Calculated properties

[HSE06 on r2SCAN geometries] indium gallium oxide (amorphous, 3 In per 1 Ga), O atom (bonded to 2 In and 1 Ga; 3.51 Å from the defect) at an O vacancy (charge +2; the missing O was bonded to 1 In and 2 Ga; nearest metals Ga at 2.0 Å, Ga at 2.1 Å, In at 2.2 Å, Ga at 3.2 Å and In at 3.2 Å) (remark: such values missed their lab check; a learned potential made the glass): C_Q(¹⁷O) = 4.45 MHz
[r²SCAN] bixbyite In2O3 (Ia-3, no. 206), complex formed by a native O interstitial and a native O interstitial (O(i)–O(i)), charge 0, C1 symmetry, local vibrational mode: the highest of 2, mainly a stretch of O-O: normalised kinetic energy distribution (KED) weight in the mode for a neighbouring O atom 1.49 Å away from the defect's O = 0.51, fraction of the mode's kinetic energy on one of the two O atoms of the defect = 0.47, angle of the mode eigenvector to a ⟨110⟩ axis at one of the defect's two oxygen atoms = 19 °
[rev-vdW-DF2] amorphous SiO2 surface model (OH coverage = 4.1 nm⁻²), band of the Si-O stretch of OH bonded to Si (mixed with the motion of the slab's own bonds; the lower in wavenumber of 2 such; one mode per cell) at the reacting site before the step O-H* + SiPh(OMe)3 → O-SiPh(OMe)2* + MeOH, lateral cell size 1.5 nm² (remark: one small patch, and a learned potential made the glass): ⟨d⟩ of the stretching bonds = 1.649 Å
[r²SCAN] cubic Y2O3 (Ia-3), Al migration by the interstitial mechanism, path: the lowest for long-range travel, charge +3 (remark: not checked against measurements): Em = 1.91 eV, ΔVm (> 0 if the migration barrier rises under compression) = -4.8 Å³, strain derivative of the migration barrier for biaxial strain in the (001) plane (tensile positive), minimum over orientations = -14 meV/%, rate of change of the diffusion barrier with equibiaxial tensile strain in the (001) plane, highest value over orientations = 83 meV/%, lower limit over orientations of the slope of hopping barrier versus tensile strain, uniaxial loading along [110] = -46 meV/%, upper limit over orientations of the slope of hopping barrier versus tensile strain, uniaxial loading along [110] = 89 meV/%
[PBE0-D3(BJ)//ωB97X-D3(BJ)] gas-phase dissociative electron attachment e⁻ + GeMe3(NC4H8) → GeMe2(NC4H8)⁻ + CH3, ligand: pyrrolidino (remark: not checked against measurements): Eth (thermochemical, 0 K) = 1.96 eV
[rev-vdW-DF2] Ru(cyclo[CCHCHCHCH])Cp adsorbed on Ru(10-15) (remark: this method missed its lab check): formation energy w.r.t. Ru(s) + CH4(g) + H2(g) = 8.01 eV
[rev-vdW-DF2//r2SCAN+rVV10] GaF3(01-12) at its sixfold site, reaction Ga* + 3 F* + 2 HCl(g) → Ga vacancy + GaFCl2(g) + 2 HF(g) at a top Ga atom (originally bonded to 6 F), 2.01 nm² cell (remark: r2SCAN+rVV10 missed its lab check on which materials etch): overall reaction energy per removed atom = 2.85 eV
[rev-vdW-DF2] reaction NH3* + Br* → NH2* + HBr* on Si-terminated ZrSi2(021) (axes c < a < b) (remark: this method missed its lab check): activation energy relative to the separately adsorbed reactants = 1.34 eV
[r²SCAN] diffusion of the Sc self-interstitial along the coincidence interface of Al3Sc(111) with Ti-terminated TiN(111), 1:4 surface unit cells, twist angle 0°, in-plane strain in TiN of -3.4% and -3.4% (remark: this method missed its lab check; an idealized interface; the defect's lowest form includes an antisite, and might come apart): segregation energy referenced to the identical defect in bulk Al3Sc (negative values favor segregation) = -0.48 eV
[LAK on r2SCAN geometries] amorphous InGaZnO4 (cooled at 270 K/ps), O atom (neighbours Ga at 1.87 Å (which has 4 O), Ga at 1.88 Å (4 O), Zn at 2.01 Å (3 O); 2.83 Å from the defect) at an O vacancy (charge +1; the missing O was bonded to 1 In and 3 Zn; nearest metals In at 1.6 Å, Zn at 1.9 Å, Zn at 2.3 Å, Zn at 2.4 Å and Ga at 3.6 Å) (remark: not checked against measurements; a learned potential made the glass; this form is never the stable one in HSE06): A_iso(¹⁷O) = -43.7 MHz, oxygen-17 principal hyperfine parameter A of smallest magnitude = -31.3 MHz, principal ¹⁷O HFCC (middle in magnitude) = -31.5 MHz, ¹⁷O hyperfine coupling Azz (largest-magnitude principal value) = -68.2 MHz
[ωB97M-V//ωB97X-D3(BJ)] gas-phase dissociation InMe(nPr)⁺ → In(nPr) + CH3⁺ (remark: not checked against measurements): E_diss at 0 K = 5.26 eV
[r2SCAN ΔSCF] diamond cubic Si (Fd-3m), As on Si's site next to Sb on Si's site, charge 0, atom: Si with 3 Si at 2.35 Å and 1 As at 2.36 Å, 2.4 Å from the defect (remark: such values missed their lab check; one k-point can split like atoms by about 0.3 eV; the frozen core may make Si's shifts 10 to 20% too large): change in silicon 2p binding energy from its perfect-crystal value = 0.22 eV, initial-state contribution to the Si 2p core-level shift relative to the perfect crystal = 0.32 eV, final-state contribution to the Si 2p core-level shift relative to the perfect crystal = -0.10 eV
[transition-state theory on r2SCAN+rVV10] bare Cu(111), reaction SiH3(NiPr2) → C6H16NSi* + H* (by C-H scission; SiH3(NiPr2) = (diisopropylamino)silane), 0.88 nm² cell, gas at 10 Pa (remark: this method missed its lab check on sticking probabilities; assumes that the H is carried off; with estimated vibrations): common logarithm of the net per-site reaction rate in s⁻¹ at 150 °C, competition from other reactions ignored = 0.9, common logarithm of the net per-site reaction rate in s⁻¹ at 250 °C, competition from other reactions ignored = 0.9, common logarithm of the net per-site reaction rate in s⁻¹ at 350 °C, competition from other reactions ignored = 0.6, common logarithm of the net per-site reaction rate in s⁻¹ at 450 °C, competition from other reactions ignored = 0.4
[optB88-vdW//rev-vdW-DF2] surface reaction CH3CH(CH3)CH3(a) → CH3C(CH3)CH3(a) + H(a) on the N termination of ε-TaN(10-11) (remark: not checked against measurements): ΔE_rxn (species adsorbed separately) = -0.53 eV
[CCSD(T)//ωB97X-D3(BJ)] gaseous MoOF2, name: difluorooxomolybdenum (remark: not checked against measurements): IE_v = 9.96 eV, adiabatic ionization energy = 9.54 eV, EA_vert = 1.61 eV, electron affinity (adiabatic) = 1.73 eV, vertical electron detachment energy of the anion = 1.78 eV
[r2SCAN+rVV10] wurtzite GaN with Zn on 8.33% of the cation sites and Ta on 4.17% of the cation sites, stress-free, one quasi-random Ga42Zn4Ta2N48 cell, single domain: clamped-ion piezoelectric coefficient e33 = -0.91 C/m², e33, ionic part = 1.76 C/m², clamped-ion elastic stiffness C33 = 450 GPa